## In₁ on bare wurtzite ZnO(101̄0)
GGA-PBEsol results
remark: the same calculation in r2SCAN+rVV10 missed its lab check on metal adatoms
Eb of the adatom relative to the free atom (negative = bound): -2.456 eV

## amorphous Ga-Zn-O with Ga:Zn = 2:1, Ga atom (bonded to 5 O; 3.29 Å from the defect) at interstitial H (charge -1; as a hydroxyl; nearest metals Ga at 2.5 Å, Ga at 2.7 Å, Ga at 3.1 Å, Ga at 3.3 Å and Ga at 3.3 Å)
r2SCAN meta-GGA results
remark: not checked against measurements; a learned potential made the glass; metals trap two of the electrons; includes a lasting rearrangement of the glass; without the cell's charged background, about 0.2 eV higher per unit of positive charge; with the core hole its sign may differ
Ga 1s BE shift (initial state only) vs. mean Ga BE of the defect-free film: -0.12 eV
Ga 1s binding energy shift without final-state effects, relative to the same atom in the absence of the defect: -0.09 eV